4H-SiC (P6$_3$mc, No. 186), silicon-magnesium pair ($\mathrm{Si_{C}}$–$\mathrm{Mg_{Si}}$), 4H polytype, charge +1, spin 1/2, on the hexagonal site of Si and the quasi-cubic site of C, about Cs symmetry, nucleus: C with 4 Si at 1.88 to 1.90 Å, 3.24 Å from the atom with the most spin, mean of 2 alike by HSE (remark: this charge is never the stable one) → principal ¹³C hyperfine value (smallest in size) 16.0 MHz, principal ¹³C hyperfine value (middle in size) 16.3 MHz, principal ¹³C hyperfine value (largest in size) 35.1 MHz, core-polarization part of the isotropic ¹³C hyperfine coupling -6.53 MHz
C (Fd-3m), Ge on C's site next to a vacancy of C, charge 0, spin 1, about D3d symmetry, nucleus: C with 4 C at 1.54 to 1.56 Å, 2.46 Å from the atom with the most spin, mean of 6 alike by HSE → principal ¹³C hyperfine value (smallest in size) 3.91 MHz, principal ¹³C hyperfine value (middle in size) 3.94 MHz, principal ¹³C hyperfine value (largest in size) 7.42 MHz, core-polarization part of the isotropic ¹³C hyperfine coupling -1.13 MHz